Computed values

r²SCAN+rVV10 predicts that trigonal Ac3Ge2C12 (P-3m1) has a density of 6.18 g/cm³, an energy above competing phases of 23 meV/atom, a cohesive energy of 6.83 eV/atom and a states at Fermi level of 0.30 per eV per atom. r2SCAN meta-GGA gives monoclinic Ba2OsO6 (C2/m) an elongation of the equilibrium shape of 1.2, a flatness of the equilibrium shape of 1.02, a share of the equilibrium shape on its main form of face of 39 %, a mean surface energy of the equilibrium shape of 0.31 J/m², a formation energy of a 5 nm particle of -2.041 eV per atom and a sphericity of the equilibrium shape of 0.89.